When H2O adsorbed on a full inhibitor layer of 1,2,4-triazole (bound by triazole + OH* → C2H2N3* + H2O; 3.4 per nm²) on amorphous SiO2 with 4.1 OH per nm² (1.45 nm² cell) is calculated with r²SCAN+rVV10 (remark: one patch of a glass that a learned potential made; the slab has a lower form), the shortest distance from the molecule's O to the surface's Si is 1.93 Å, the shortest distance from the molecule's H to the surface's N is 1.73 Å, the elongation of the molecule's most stretched O-H bond on adsorption is 5 % and the net Bader charge of the adsorbed molecule is -0.04 e.

We ran HSE06 on r²SCAN geometries on an O atom (bonded to 4 In; 3.77 Å from the defect) at an O vacancy (charge +2; the missing O was bonded to 2 In and 2 Zn; nearest metals In at 2.0 Å, Zn at 2.2 Å, Zn at 2.3 Å, Ga at 3.4 Å and Ga at 3.8 Å) in low-density a-InGaZnO4 (ρ = 5.24 g/cm³) (remark: such values missed their lab check; a learned potential made the glass; includes a lasting rearrangement of the glass) and found that its quadrupole coupling C_Q of ¹⁷O is 1.61 MHz.

When Ta(NH)Cl3 adsorbed on N-terminated ε-TaN(10-11) is calculated with rev-vdW-DF2 (remark: this method missed its lab check; some starts fell apart, so it may be short-lived), the formation energy (against Ta(s), HCl(g), NH3(g) and H2(g)) is -7.20 eV.

When the gas-phase dissociation c-C3F6O → C3F5O (SMILES FC(F)(F)[C]1OC1(F)F) + F (parent molecule: hexafluoropropylene oxide) is calculated with r²SCAN-D4//ωB97X-D3(BJ) (remark: not checked against measurements), the bond dissociation energy at 0 K is 4.92 eV.